First-principles data

lautite (CuAsS), (100) slab, 22.3 Å thin film
functional: r²SCAN
remark: doubtful: it includes the strain energy of another functional's geometry
surface energy: 0.47 J m-2

Nb2CN [R-3m], (10-10) surface, 3.6 Å film
functional: PET-OMAD-S (machine-learned potential)
surface energy: 2.52 J m-2

TaNbN2 [P-6m2], (11-20) surface, 7.3 Å film
functional: GGA-PBEsol
surface energy: 3.32 J m-2

Ba3In2O6 [I4/mmm], (101) surface, 12.4 Å film
functional: rev-vdW-DF2
remark: doubtful: it includes the strain energy of another functional's geometry
surface energy: 0.79 J m-2

CaLaAlO4 [I4mm], (100) surface, 7.4 Å film
functional: MACE-MPA-0 (machine-learned potential)
surface energy: 1.17 J m-2

CrVP₂ [No. 44], (010) slab, 9.4 Å thin film
functional: LDA
remark: doubtful
surface energy: 3.11 J m-2

RuNi [No. 166], (112̄0) slab, 7.8 Å thin film
functional: r²SCAN
surface energy: 2.75 J m-2

CuPt-ordered GaAs₀.₅Sb₀.₅, (112̄0) slab, 4.2 Å thin film
functional: GGA-PBE
surface energy: 0.36 J m-2

tetragonal LaVO₄ [No. 141], (110) slab, 10.5 Å thin film
functional: PET-OMat-S (machine-learned potential)
surface energy: 0.61 J m-2

MoP [No. 187], (112̄0) slab, 8.0 Å thin film
functional: SevenNet-l3i5 (machine-learned potential)
surface energy: 1.72 J m-2

zinc-blende GaAs [No. 216], (110) slab, 8.0 Å thin film
functional: MACE-MPA-0 (machine-learned potential)
surface energy: 0.56 J m-2
measured: surface energy 0.86 J/m² (zinc-blende, (110) face)

Li2RhPtGa4 [R-3m], (10-10) surface, 3.8 Å film
functional: PET-MAD-S 1.6 (machine-learned potential)
surface energy: 1.04 J m-2

CuBiOTe [No. 129], (100) slab, 8.0 Å thin film
functional: PBE+D3(BJ)
remark: doubtful: it includes the strain energy of another functional's geometry
surface energy: 0.68 J m-2

rock-salt KCl [Fm-3m], (001) surface, 6.2 Å film
functional: WC
remark: doubtful: it includes the strain energy of another functional's geometry
surface energy: 0.11 J m-2
measured: surface energy 0.11 J/m² ((001) face, extrapolated to 0 K, cleavage or contact angle)

beta-RuP4 [P-1], (010) surface, 13.2 Å film
functional: GGA-PBEsol
remark: doubtful: it includes the strain energy of another functional's geometry
surface energy: 1.85 J m-2

orthorhombic CaCl2 [Pnnm], (001) surface, 6.2 Å film
functional: r²SCAN
surface energy: 0.49 J m-2

In₂S₂Se [No. 5], (100) slab, 14.8 Å thin film
functional: PBEsol+D3(BJ)
remark: doubtful: it includes the strain energy of another functional's geometry
surface energy: 0.66 J m-2

D019 NbCo₃, (0001) slab, 4.1 Å thin film
functional: SevenNet-0 (machine-learned potential)
surface energy: 1.80 J m-2

MgTe [No. 216], (110) slab, 4.6 Å thin film
functional: GGA-PBE
surface energy: 0.27 J m-2

Mg₃Cd₃S₃Te₂Se [No. 157], (101̄0) slab, 13.0 Å thin film
functional: SevenNet-l3i5 (machine-learned potential)
surface energy: 0.26 J m-2

MgZn2Te3 [Imm2], (100) surface, 4.4 Å film
functional: WC
remark: doubtful: it includes the strain energy of another functional's geometry
surface energy: 0.34 J m-2

B2 ScAg, (110) slab, 9.7 Å thin film
functional: GGA-PBEsol
remark: doubtful: it includes the strain energy of another functional's geometry
surface energy: 1.30 J m-2

InAlGa₂S₆ [No. 8], (010) slab, 3.7 Å thin film
functional: PW91
remark: doubtful: it includes the strain energy of another functional's geometry
surface energy: 0.37 J m-2

hcp Rh [P63/mmc], (0001) surface, 4.3 Å film
functional: MACE-MPA-0 (machine-learned potential)
surface energy: 1.81 J m-2